α-cristobalite SiO2(101) with 4.9 OCH3 per nm², recoil ejection of O(CH3) from the surface, kick along the outward normal to the group O(CH3) as a whole, which has 1 O-Si bond to the surface and whose O lies 1.83 Å below the highest atom, 1.63 nm² cell at 0 K, one trajectory after a recoil of 7.224 eV | r²SCAN molecular dynamics | restoring force on O(CH3) at 177.69 fs 0.03 eV/Å